DFT results

crystal & symmetry & case & functional & result \\
\hline
ZrNbV$_4$ intermetallic & F$\bar{4}$3m & Hf-on-Zr substitution, 1 of 4 replaced & PBEsol & density of states within about 0.4 eV of the Fermi level 1.506 states/eV per atom \\
Nb4AlC2As & P-6m2 & neutral Al interstitial, 32-atom cell & LDA & density of states within about 0.4 eV of the Fermi level 0.396 states/eV per atom \\
Nb3Si2 & P4/mbm & Fe substituting for Nb (4-fold site), 8.33% Fe & PBEsol & density of states within about 0.4 eV of the Fermi level 0.564 states/eV per atom; spin polarisation near the Fermi level -12.52 %; net spin moment of the cell 2.202 μB; largest spin moment on one atom 2.077 μB \\
SrRhAuGa2 & P4/nmm & neutral Sr vacancy, 30-atom cell & PBEsol & density of states within about 0.4 eV of the Fermi level 0.412 states/eV per atom \\
CaRu$_6$P$_4$ (calcium ruthenium phosphide) & P$\bar{6}$m2 & Se-on-P substitution (9-fold site), 1 of 12 replaced & HISS & density of states within about 0.4 eV of the Fermi level 0.307 states/eV per atom \\
Ag8Ga3 & C2/m & - & optB88-vdW & density of states within about 0.4 eV of the Fermi level 0.283 states/eV per atom \\
HfU$_3$N$_4$ (hafnium uranium nitride) & Pm$\bar{3}$m & - & HSE06 & density of states within about 0.4 eV of the Fermi level 0.423 states/eV per atom; spin polarisation near the Fermi level 25.46 %; largest spin moment on one atom 1.057 μB \\
Sc$_4$Pd$_2$AuGa intermetallic & R$\bar{3}$m & - & HSE06 & density of states within about 0.4 eV of the Fermi level 0.495 states/eV per atom \\
Mo$_3$S$_3$Br & R$\bar{3}$ & - & PBEsol & density of states within about 0.4 eV of the Fermi level 0.472 states/eV per atom \\
Ag$_4$In intermetallic & I4/m & - & LDA & density of states within about 0.4 eV of the Fermi level 0.282 states/eV per atom \\
Y8P3S4 & C2/m & neutral H interstitial, 30-atom cell & BEEF-vdW & density of states within about 0.4 eV of the Fermi level 0.371 states/eV per atom \\
Hf8C4N3 & C2/m & - & PBEsol & density of states within about 0.4 eV of the Fermi level 0.244 states/eV per atom \\